First-principles data

PtSrAs [P6<sub>3</sub>/mmc, #194] by PBEsol+SOC => phonon cutoff energy 29 meV
Al<sub>5</sub>P<sub>3</sub>S<sub>3</sub> [Pmm2, #25] by r2SCAN => upper limit of the phonon spectrum 555 1/cm, highest Γ-point LO phonon wavenumber 555 1/cm, phonon band centre 297 1/cm, equivalent Debye temperature for the first phonon frequency moment 571 K, largest phonon band gap 0 1/cm, energy of zero-point lattice vibrations 55.3 meV/atom
CoSb<sub>2</sub>O<sub>4</sub> [P4<sub>2</sub>/m, #84] by r²SCAN+U => atomic volume 15.5 Å³/atom
Bi<sub>2</sub>GeSe<sub>4</sub> [R-3m, #166] by r²SCAN+rVV10 => upper limit of the phonon spectrum 188 1/cm, phonon band centre 101 1/cm, equivalent Debye temperature for the first phonon frequency moment 194 K, largest phonon band gap 0 1/cm, energy of zero-point lattice vibrations 18.8 meV/atom, constant-volume specific heat capacity at 298 K 0.212 kJ/(kg K)